DFT results

Task: estimate the LDA result for a Br substitutional on S (Br$_{\mathrm{S}}$) in stannite silver zinc tin sulfide (1-in-16 replacement) (remark: doubtful).
Answer: cell spin magnetic moment 0.024 μB and maximum local spin moment 0.004 μB

Task: estimate the r2SCAN result for HfMoZr$_{4}$N$_{6}$ (space group Pm).
Answer: mean nearest-neighbour (NN) distance of hafnium for a coordination number of 6 2.250 Å and mean nearest-neighbour (NN) distance of molybdenum for a coordination number of 6 2.278 Å

Q: What does LDA give for a Cl substitutional on Te (Cl$_{\mathrm{Te}}$) (next to 3 In) in AgIn$_{5}$Te$_{8}$ (space group P$\bar{4}$2m) (1-in-16 replacement) (remark: doubtful: it includes the strain energy of another functional's geometry)?
A: The substitution energy is -0.33 eV.

Q: What does PBEsol+DMFT give for As substituting for Mo (site 1 of 2) in MoN (space group P63/mmc) (1 in 16)?
A: The largest screened d-shell local moment in the paramagnetic phase is 0.121 μB and the maximum instantaneous local moment of a d shell is 1.672 μB.

Task: estimate the optPBE-vdW result for O substituting for F (site 2 of 3) in CaCrF5 (space group C2/c) (1 in 20).
Answer: cell spin magnetic moment 11 μB and maximum local spin moment 2.786 μB

Q: What does PBEsol give for the (11$\bar{2}$0) surface plane of YPd$_{2}$Sb (space group P6$_{3}$/mmc) (film thickness 11.3 Å)?
A: The work function is 4.14 eV.

Q: What does PBEsol give for the (010) surface plane of cotunnite hafnium dioxide (film thickness 6.6 Å)?
A: The IP is 7.91 eV.

Q: What does r2SCAN give for a Pb substitutional on Cr (Pb$_{\mathrm{Cr}}$) (site 1 of 2) in MnCr$_{2}$GeTe$_{6}$ (space group R3) (1-in-6 replacement)?
A: The density of electronic states g(E) within roughly 0.4 eV on either side of the Fermi level is 0.351 states/eV per atom, the electron spin polarization in an energy window around E$_{F}$ is 50.47 %, the cell spin magnetic moment is 23.91 μB and the maximum local spin moment is 3.743 μB.

Task: estimate the PBEsol result for Mn$_{5}$ZnGa$_{2}$ (space group I4/mmm) (remark: doubtful).
Answer: a 3.751 Å, lattice constant c 13.98 Å, crystal density 8.094 g/cm³, average nearest-neighbour interatomic distance 2.550 Å and minimum distance between any two atoms 2.537 Å

Q: What does r2SCAN give for Ca3Pt7Al2 (space group C2/m)?
A: The a is 9.570 Å, the unit cell dimension b is 5.526 Å and the lattice constant c is 8.867 Å.

Task: estimate the rVV10 result for InSb$_{2}$Se (space group R3m).
Answer: formation energy from the elements -0.18 eV atom⁻¹

Task: estimate the r2SCAN result for the (100) surface plane of Ga$_{4}$AlPSb$_{4}$ (space group Imm2) (film thickness 4.2 Å).
Answer: surface energy per unit area 0.50 J/m²

Task: estimate the r2SCAN result for the (110) surface plane of CoNi$_{2}$B (space group Cmcm) (film thickness 7.8 Å) (remark: doubtful: it includes the strain energy of another functional's geometry).
Answer: surface energy per unit area 2.57 J/m²

Q: What does HSE12s give for the (11$\bar{2}$0) surface plane of Ti$_{4}$AlSiN$_{2}$ (space group P$\bar{6}$m2) (film thickness 5.9 Å)?
A: The calculated E$_{gap}$ is 0.00 eV.

Q: What does HSE06 give for Ta$_{4}$V$_{5}$WC$_{5}$ (space group P3m1)?
A: The formation energy from the elements is -0.59 eV atom⁻¹.

Q: What does rVV10 give for a free-standing 2D crystal of Hf$_{2}$ZrV$_{2}$Se$_{10}$ (space group C2/m) (2-layer slab)?
A: The energy of cleavage is 0.44 J/m².

Q: What does r2SCAN give for a thin (100)-oriented layer of YAu (thickness ≈ 11 Å, Pd substituted for the outermost Au)?
A: The density of electronic states g(E) within roughly 0.2 eV on either side of the Fermi level is 0.633 states/eV per atom.

Task: estimate the r2SCAN result for the (010) surface plane of CoAu$_{5}$In$_{4}$ (space group Cm) (film thickness 6.6 Å) (remark: doubtful).
Answer: work function 4.42 eV

Task: estimate the PBEsol result for an I substitutional on S (I$_{\mathrm{S}}$) (site 2 of 2) in 4H-zinc(II) sulfide (1-in-16 replacement) (remark: doubtful: the cell, or its vacuum, may be too small for this result).
Answer: calculated largest energy gap near the Fermi level 1.656 eV
When undoped ZnS (4H, P63mc) is measured, the band gap is 3.85 eV.

Q: What does PBEsol give for Au5Ag2Al (space group Pbam)?
A: The formation energy from the elements is -0.16 eV atom⁻¹.

Q: What does HSEsol give for a Ru substitutional on Ir (Ru$_{\mathrm{Ir}}$) in TiIrPdCu (space group F$\bar{4}$3m) (1-in-8 replacement)?
A: The density of electronic states g(E) within roughly 0.4 eV on either side of the Fermi level is 0.196 states/eV per atom.

Q: What does HSE06 give for the (11-20) surface of Y3C2 (space group P-3m1) (7.2 Å film)?
A: The IP is 2.44 eV.

Q: What does HSE06 give for FeCo6Al5 (space group C2/m)?
A: The density of electronic states g(E) within roughly 0.4 eV on either side of the Fermi level is 0.359 states/eV per atom, the electron spin polarization in an energy window around E$_{F}$ is -8.60 % and the maximum local spin moment is 3.270 μB.

Task: estimate the HSE06 result for a Mn substitutional on Ca (Mn$_{\mathrm{Ca}}$) in cubic calcium fluoride (1-in-8 replacement).
Answer: substitution energy 3.79 eV